crystal, space group, system, method, remark, specific surface energy [J m-2]
trigonal Ti₂Al₂C₃O, P3̄m1, (011̄3) surface, r2SCAN, -, 1.6
monoclinic magnesium silicide MgSi, P2₁/m, (102̄) surface, r2SCAN, -, 0.8
monoclinic niobium vanadium sulfide Nb₂VS₉, P2₁/m, (101) surface, r²SCAN+D4, -, 0.3
cubic manganese gallium arsenide MnGa₃As₄, P4̄3m, (331) surface, r2SCAN, -, 0.8
rhombohedral Ra₂Sb₂Te₃, R3̄m, (011̄2) surface, r²SCAN+rVV10, -, 0.4
pyrite-type MgTe2, Pa-3, (210) surface, r2SCAN, -, 0.4
tetragonal lithium indium gallium selenide Li₂InGaSe₄, I4̄, (102) surface, r²SCAN+rVV10, -, 0.6
hexagonal cobalt zinc boride Co₂ZnB, P6̄m2, (0001) surface, r2SCAN, -, 1.6
orthorhombic VBi₃ intermetallic, Cmce, (100) surface, r²SCAN+rVV10, -, 0.3
hexagonal HfNbMn₄ intermetallic, P6₃mc, (112̄0) surface, PBEsol, -, 3.1
orthorhombic BaSi₂, -, (001) surface, r2SCAN, -, 0.5
Cs2SrCdI6, I4/m, (103) surface, r²SCAN+rVV10, -, 0.2
HfTi7, P-6m2, (0001) surface, r2SCAN, -, 2.1
monoclinic AlSiO₂N, Cc, (110) surface, r2SCAN, may be polar, 1.7
KLiLa5MoTc4O18, Pc, (110) surface, r2SCAN, -, 1.3
Hf2Mn3Si, P63/mmc, (0001) surface, r2SCAN, -, 2.5
Ba3Mn2As2Te2, I4/mmm, (001) surface, r2SCAN, may be polar, 1.3
tetragonal nickel palladium phosphide NiPd₅P, P4/mmm, (113) surface, r2SCAN, -, 1.5
Sc6Ni8Rh8Si7, Fm-3m, "(211) surface, no spin", r2SCAN, -, 2.2
orthorhombic Cs₃SI, Cmcm, (010) surface, r2SCAN, -, 0.2
cubic strontium platinum hydride SrPtH₃, Pm3̄m, (110) surface, r2SCAN, -, 0.5
ZrNbFe2Ru2Sn2, P-4m2, (100) surface, r²SCAN+rVV10, -, 2.0
cubic B₂S₃, I2₁3, (211) surface, r2SCAN, perhaps lowered by a distortion, 0.2
Cu3P, P63cm, (0001) surface, r²SCAN+rVV10, -, 1.2